Simulation summary

Compound  Symmetry  System  Functional  Shortest Ar-Al interatomic distance [Å]  Shortest Ar-Mo interatomic distance [Å]  Distance between the Ar atom and the closest Al site of the perfect lattice [Å]  Ar jump distance [Å]
cubic Mo3Al  No. 223  interstitial Ar (Ar(i)) diffusion, at the highest saddle for diffusion in three dimensions, Ar next to 1 Al and 4 Mo  r²SCAN  2.10  2.20  1.48  1.33